DFT results

hydroxyl-covered (0001) face of alpha-Al$_{2}$O$_{3}$ bearing 15.3 bridged OH groups per square nanometre, F atom (bonded to Hf) of intact adsorbed HfF4, adsorbed at a surface density of 0.73 × 10¹⁴ per cm²
functional: r2SCAN ΔSCF on r2SCAN+rVV10 geometries
remark: not checked against measurements
F 1s core-level shift (CLS) from the line of F bound to Hf in gas-phase HfF$_{4}$: -5.08 eV
F 1s binding-energy shift excluding final-state relaxation, relative to F bound to Hf in gaseous HfF$_{4}$: -4.10 eV
final-state component ΔE$_{final}$ of the F 1s shift from F bonded to Hf in HfF$_{4}$ gas: -0.98 eV

GaN, F$_{\mathrm{i}}$–S$_{\mathrm{N}}$ center, charge 0, atom: F with 3 Ga at 1.98 to 2.07 Å, 1 S at 2.34 Å and 5 N at 2.35 to 2.45 Å, part of the defect
functional: r2SCAN ΔSCF
remark: such values missed their lab check, which had only other elements
F 1s XPS chemical shift vs. F on the N site (q = +2): -3.23 eV
F 1s initial-state CLS vs. F_N (q = +2): -3.73 eV
final-state contribution to the F 1s core-level shift relative to F on the N site in charge state +2: 0.50 eV

clean (-111) face of HfO$_{2}$ in the monoclinic phase, F atom (bonded to Hf of the surface) of reacted ClF3 (split into ClF (on O) and 2 × F (on Hf)), adsorbed at a surface density of 0.76 × 10¹⁴ per cm²
functional: PBEsol ΔSCF on r2SCAN+rVV10 geometries
remark: not checked against measurements; other products may be lower
shift in fluorine 1s binding energy from the average for nonequivalent fluorine atoms bonded to chlorine in ClF$_{3}$ vapor: -3.36 eV

clean (-111) face of ZrO$_{2}$ in the monoclinic phase, F atom (in F5W; bonded to W; 2.6 Å above the adsorbate-free surface's top heavy atom; one of 2 alike) of reacted WF6 (split into F5W (on O and Zr) and F (on Zr)), adsorbed at a surface density of 0.75 × 10¹⁴ per cm²
functional: r2SCAN ΔSCF on r2SCAN+rVV10 geometries
remark: not checked against measurements; other products may be lower
F 1s core-level shift (CLS) from the line of F bound to W in gas-phase WF$_{6}$: -3.68 eV
F 1s binding-energy shift excluding final-state relaxation, relative to F bound to W in gaseous WF$_{6}$: -2.19 eV
final-state component ΔE$_{final}$ of the F 1s shift from F bonded to W in WF$_{6}$ gas: -1.49 eV